DFT results

Q: What does strained cells' levels (r2SCAN, without spin-orbit coupling) give for LaRhTeO6 (P-31c)?
A: The conduction-band deformation potential is 4.3 eV.

Task: estimate the r2SCAN result for the Sr-Mg-In compound Sr3Mg2In (#164).
Answer: calculated VBM–CBM gap 0.0 eV